Calculated properties

Crystal & Case & Theory & Remark & ETS relative to the gas-phase reactant [eV] \\
\hline
adsorbed Si2H6 → adsorbed SiH3SiH2 + adsorbed H on Ru(10-15) bearing 2.4 Me-amd ligands per nm² & 1.69 nm² cell, Me-amd: N,N'-dimethylacetamidinate & rev-vdW-DF2 & this method missed its lab check on clean surfaces' barriers; any barrier to entering the layer is left out & -3.96 \\
the reaction RhCp(CO)2* → Rh(cyclo[CCHCHCHCH])(CO)2* + H* on Rh(100) & - & RPBE//rev-vdW-DF2 & - & -1.29 \\